crystal	space group	system	functional	remark	conduction band minimum below the vacuum level [eV]
RbCoBiCl6	P312	(11-20) surface, 13.4 Å film	r2SCAN	-	4.63
HfTi2Se6	P-31m	sheet, 2 layers	r2SCAN+rVV10	-	5.44
(110)-oriented Sn2SSe2Te surface	Imm2	5.4 Å thin film	HSE06	doubtful	4.52
(11-20)-oriented GaAl4P2As3 surface	R3m	7.9 Å thin film	r2SCAN	-	4.15